Computed values

Sn$_{3}$S$_{5}$Se in R3, ultrathin sheet, 1L by PBE+D3(BJ) -> avg. NN distance r$_{NN}$ 2.596 Å, thickness t measured between outermost atomic centres 3.119 Å, a 6.388 Å
rhombohedral Bi, (11$\bar{2}$0) surface, 9.2 Å thin film by DFT (PBE) -> avg. NN distance r$_{NN}$ 3.066 Å, height difference between the highest and lowest nuclei in the film 6.720 Å, shortest interatomic distance d$_{min}$ 3.066 Å
GaAlN2 in P-4m2, (100) surface, 4.7 Å film by DFT (PBEsol) -> avg. NN distance r$_{NN}$ 1.849 Å, height difference between the highest and lowest nuclei in the film 3.223 Å, shortest interatomic distance d$_{min}$ 1.794 Å
InGaNAs in P3m1, (11-20) surface, 3.7 Å film by r2SCAN meta-GGA -> avg. NN distance r$_{NN}$ 2.031 Å, height difference between the highest and lowest nuclei in the film 2.937 Å, shortest interatomic distance d$_{min}$ 1.833 Å
HfGeO$_{4}$ in I4$_{1}$/a, (001) surface, 7.9 Å thin film by DFT (PBE) -> avg. NN distance r$_{NN}$ 1.849 Å, height difference between the highest and lowest nuclei in the film 7.093 Å, shortest interatomic distance d$_{min}$ 1.797 Å
RhIrO$_{4}$ in Cmmm, (100) surface, 12.8 Å thin film by DFT (PBE) -> avg. NN distance r$_{NN}$ 1.966 Å, height difference between the highest and lowest nuclei in the film 12.07 Å, shortest interatomic distance d$_{min}$ 1.924 Å
In$_{2}$Al$_{3}$P$_{3}$As$_{2}$ in R3m, (11$\bar{2}$0) surface, 8.1 Å thin film by DFT (PBEsol) -> avg. NN distance r$_{NN}$ 2.398 Å, height difference between the highest and lowest nuclei in the film 6.754 Å, shortest interatomic distance d$_{min}$ 2.318 Å
PdPb2 in I4/mcm, (101) surface, 4.5 Å film by DFT (PBE) -> avg. NN distance r$_{NN}$ 2.818 Å, height difference between the highest and lowest nuclei in the film 3.080 Å, shortest interatomic distance d$_{min}$ 2.800 Å
W$_{2}$HfMoS$_{4}$Se$_{4}$ in Pm, ultrathin sheet, 2 monolayers by PBE+D3(BJ) -> avg. NN distance r$_{NN}$ 2.467 Å, thickness t measured between outermost atomic centres 9.587 Å, average interlayer distance d 6.128 Å
Li$_{2}$O in Fm$\bar{3}$m, (110) surface, 8.2 Å thin film by DFT (PBE) -> avg. NN distance r$_{NN}$ 1.956 Å, height difference between the highest and lowest nuclei in the film 6.480 Å, shortest interatomic distance d$_{min}$ 1.928 Å
AgZr$_{2}$ in I4/mmm, (001) surface, 6.1 Å thin film by DFT (PBE) -> avg. NN distance r$_{NN}$ 2.981 Å, height difference between the highest and lowest nuclei in the film 3.774 Å, shortest interatomic distance d$_{min}$ 2.981 Å
PtSeTe in P3m1, ultrathin sheet, 3 monolayers by PBE+D3(BJ) -> avg. NN distance r$_{NN}$ 2.605 Å, thickness t measured between outermost atomic centres 12.62 Å, average interlayer distance d 4.966 Å
TiSi in Cmmm, (100) surface, 7.3 Å film by DFT (PBE) -> avg. NN distance r$_{NN}$ 2.631 Å, height difference between the highest and lowest nuclei in the film 5.498 Å, shortest interatomic distance d$_{min}$ 2.597 Å
CrPCl in P3m1, ultrathin sheet, 4 monolayers by rev-vdW-DF2 -> avg. NN distance r$_{NN}$ 2.354 Å, thickness t measured between outermost atomic centres 19.23 Å, average interlayer distance d 5.536 Å
corundum-type In$_{2}$O$_{3}$ in R$\bar{3}$c, (0001) surface, 7.3 Å thin film by DFT (PBEsol) -> avg. NN distance r$_{NN}$ 2.067 Å, height difference between the highest and lowest nuclei in the film 4.906 Å, shortest interatomic distance d$_{min}$ 1.992 Å
MgCO3 in Pnma, (110) surface, 7.0 Å film by DFT (PBE) -> avg. NN distance r$_{NN}$ 1.433 Å, height difference between the highest and lowest nuclei in the film 6.828 Å, shortest interatomic distance d$_{min}$ 1.260 Å
Cu3Al in P21/m, (010) surface, 8.1 Å film by DFT (PBEsol) -> avg. NN distance r$_{NN}$ 2.448 Å, height difference between the highest and lowest nuclei in the film 6.995 Å, shortest interatomic distance d$_{min}$ 2.411 Å
NiAs-type CrTe, (11$\bar{2}$0) surface, 4.1 Å thin film by DFT (PBE) -> avg. NN distance r$_{NN}$ 2.744 Å, height difference between the highest and lowest nuclei in the film 2.758 Å, shortest interatomic distance d$_{min}$ 2.744 Å
Ge$_{2}$SiC in R3m, (11$\bar{2}$0) surface, 7.1 Å thin film by DFT-LDA -> avg. NN distance r$_{NN}$ 2.054 Å, height difference between the highest and lowest nuclei in the film 6.600 Å, shortest interatomic distance d$_{min}$ 1.912 Å
BaPtSb in P$\bar{6}$m2, (11$\bar{2}$0) surface, 4.6 Å thin film by DFT (PBE) -> avg. NN distance r$_{NN}$ 2.848 Å, height difference between the highest and lowest nuclei in the film 3.347 Å, shortest interatomic distance d$_{min}$ 2.601 Å
In in Im$\bar{3}$m, (001) surface, 17.2 Å thin film by DFT (PBE) -> avg. NN distance r$_{NN}$ 3.266 Å, height difference between the highest and lowest nuclei in the film 14.90 Å, shortest interatomic distance d$_{min}$ 3.246 Å
ferroelectric LiTaO3 in R3c, (11-20) surface, 5.1 Å film by DFT (PBEsol) -> avg. NN distance r$_{NN}$ 1.865 Å, height difference between the highest and lowest nuclei in the film 4.776 Å, shortest interatomic distance d$_{min}$ 1.809 Å
SnSi$_{3}$CGe$_{3}$ in Cm, (010) surface, 9.6 Å thin film by DFT (PBEsol) -> avg. NN distance r$_{NN}$ 2.167 Å, height difference between the highest and lowest nuclei in the film 8.675 Å, shortest interatomic distance d$_{min}$ 1.784 Å
NiAg$_{3}$ in Pm$\bar{3}$m, (111) surface, 6.8 Å thin film by DFT (PBEsol) -> avg. NN distance r$_{NN}$ 2.708 Å, height difference between the highest and lowest nuclei in the film 4.564 Å, shortest interatomic distance d$_{min}$ 2.653 Å